When the gas-phase reaction In(OtBu)3 → In(OH)(OtBu)2 + Me2C=CH2 is calculated with ωB97M(2)//PBE0-D3(BJ) (remark: not checked against measurements), the one-step enthalpic barrier at 298 K is 247.2 kJ mol⁻¹.
When the gas-phase abstraction SiCl4 + SiH3 → SiCl3 + SiH3Cl is calculated with PW6B95-D3(BJ)//ωB97X-D3(BJ) (remark: the same calculation in ωB97M-V missed its lab check on activation energies), the activation enthalpy at 298 K relative to the separated reactants on the doublet surface is 55.1 kJ mol⁻¹.
When the gas-phase reaction HfCpCl3 + Si(NH2)(OSiH3)3 → Hf(NH2)Cl3 + Si(OSiH3)3(cyclo[CHCHCHCHCH]) (second reactant: a molecular model of an amino group on oxide; surface modeled: silicon oxynitride) is calculated with PBE0-D3(BJ)//ωB97X-D3(BJ) (remark: not checked against measurements; the saddle lies below the separated products; another of the model's groups binds in the highest saddle, which may lie too low), the ΔH‡(298 K) relative to separated reactants on the singlet surface is 93.0 kJ mol⁻¹.
We ran PBE0-D3(BJ) on the gas-phase reaction SiH(NMe2)3 + H2O → SiH(NMe2)2(OH) + HNMe2 (remark: not checked against measurements; the barrier from the reactants' complex may be much higher) and found that its one-step activation enthalpy at 298 K relative to the separated reactants is 60.4 kJ mol⁻¹ and its ΔS^‡ of the elementary step at 298 K and 1 bar, vs. separated reactants is -160 J/(mol K).
We ran r2SCAN-D4//ωB97X-D3(BJ) on the gas-phase reaction WF6 + SiH(OSiH3)3 → W(Si(OSiH3)3)F5 + HF (second reactant: a molecular model of a hydride; surface modeled: silica) (remark: not checked against measurements) and found that its ΔH‡(298 K) relative to separated reactants on the singlet surface is 198.5 kJ mol⁻¹.
We ran PBE0-D3(BJ) on the gas-phase reaction P(OEt)3 → PH(OEt)2 + MeCHO (remark: not checked against measurements) and found that its one-step enthalpic barrier at 298 K is 245.4 kJ mol⁻¹ and its single-step entropy of activation, ΔS‡, at 298 K and 1 bar is -16 J/(mol K).
When the gas-phase reaction InEtCl2 → InHCl2 + C2H4 is calculated with r2SCAN-D4//PBE0-D3(BJ) (remark: not checked against measurements), the one-step enthalpic barrier at 298 K is 195.8 kJ mol⁻¹.
We ran ωB97M-V//PBE0-D3(BJ) on the gas-phase reaction Ti(OiPr)4 + NH3 → Ti(NH2)(OiPr)3 + iPrOH (remark: not checked against measurements; the saddle lies below the separated products; the barrier from the reactants' complex may be much higher) and found that its one-step activation enthalpy at 298 K relative to the separated reactants is 55.7 kJ mol⁻¹, its single-step activation free energy from separated reactants at 298 K and 1 bar is 102 kJ mol⁻¹, its single-step activation free energy from separated reactants at 500 K and 1 bar is 134 kJ mol⁻¹ and its single-step activation free energy from separated reactants at 700 K and 1 bar is 164 kJ mol⁻¹.
When the gas-phase reaction Sn(Me-amd)2 + H2O → Sn(OH)(Me-amd) + HMe-amd (Me-amd: N,N'-dimethylacetamidinato) is calculated with CCSD(T)//PBE0-D3(BJ) (remark: not checked against measurements; the saddle lies below the separated products; the reactants first form a complex; the barrier from the reactants' complex may be much higher), the one-step activation enthalpy at 298 K relative to the separated reactants is -17.7 kJ mol⁻¹.
We ran RPBE//PBE0-D3(BJ) on the gas-phase reaction cyclo[C(CH(CH3)2)CH2CH2CH(CH3)CH2CH] → cyclo[C(CH(CH3)2)CHCH2CH(CH3)CHCH] + H2 (remark: the same calculation in ωB97M-V missed its lab check on main-group barriers) and found that its enthalpy barrier at 298 K for one step is 227.0 kJ mol⁻¹.
When the gas-phase reaction BiH2(NH2) → BiH + NH3 is calculated with CCSD(T)//PBE0-D3(BJ) (remark: not checked against measurements; the products need a change of spin), the one-step enthalpic barrier at 298 K is 150.5 kJ mol⁻¹.
We ran PBE0-D3(BJ)//ωB97X-D3(BJ) on the gas-phase ligand-exchange reaction NbI5 + Si2H6 → NbHI4 + SiH3SiH2I (remark: not checked against measurements) and found that its ΔH‡(298 K) relative to separated reactants on the singlet surface is 39.8 kJ mol⁻¹.
We ran PBE0-D3(BJ) on the gas-phase reaction Rh(acac)(chd) + H2 → RhH(chd) + Hacac (acac: acetylacetonato, chd: 1,3-cyclohexadiene) (remark: not checked against measurements; the saddle lies below the separated products; oxidative addition wasn't searched) and found that its one-step activation enthalpy at 298 K relative to the separated reactants is 91.9 kJ mol⁻¹ and its ΔS^‡ of the elementary step at 298 K and 1 bar, vs. separated reactants is -101 J/(mol K).
We ran PBE0-D3(BJ) on the gas-phase reaction HfBr4 + HF → HfFBr3 + HBr (remark: not checked against measurements; the barrier from the reactants' complex may be much higher) and found that its one-step activation enthalpy at 298 K relative to the separated reactants is 3.4 kJ mol⁻¹ and its ΔS^‡ of the elementary step at 298 K and 1 bar, vs. separated reactants is -126 J/(mol K).
When the gas-phase reaction WEt5 → WHEt4 + C2H4 is calculated with r2SCAN-D4//PBE0-D3(BJ) (remark: not checked against measurements; the saddle lies below the separated products), the one-step enthalpic barrier at 298 K is 87.5 kJ mol⁻¹.
We ran ωB97M(2)//PBE0-D3(BJ) on the gas-phase reaction Co(iPr-amd)2 + H2 → CoH(iPr-amd) + HiPr-amd (iPr-amd: N,N'-diisopropylacetamidinato) (remark: not checked against measurements; the saddle lies below the separated products; oxidative addition wasn't searched) and found that its one-step activation enthalpy at 298 K relative to the separated reactants is 73.6 kJ mol⁻¹.